With PBEsol+D3(BJ), we obtain for Al2Se2ClBr (Pmm2, no. 25) a lowest optical phonon at the zone centre (negative if imaginary) of 56.97 cm⁻¹.